DFT results

1. ordered In₀.₅Ga₀.₅AsO₄ [Immm]: HISS calculated band gap 3.84 eV
2. ZrAgZn [P6̄m2]: PBEsol mean magnitude of the group velocity on the Fermi surface 4.104 10⁵ m/s, direction-averaged Drude plasma frequency 4.566 eV, ab-plane unscreened plasma frequency 2.757 eV, bare c-axis plasma frequency ωp,c 6.879 eV, bulk resistivity × MFP, directional mean 12.43 10⁻¹⁶ Ω m², basal-plane ρλ 28.33 10⁻¹⁶ Ω m²
3. Ca₃PbS₄ [P4/mmm]: HISS calculated Eg (direct) 1.891 eV
4. CdHgSe2 [P3m1], 4 + 4 superlattice: PBEsol (remark: doubtful) mean phonon thermal conductivity κph at a temperature of 300 K 1.333 W m⁻¹ K⁻¹, c-axis lattice thermal conductivity at 300 K 1.215 W m⁻¹ K⁻¹, average κL at 300 K (isotopically pure) 1.344 W m⁻¹ K⁻¹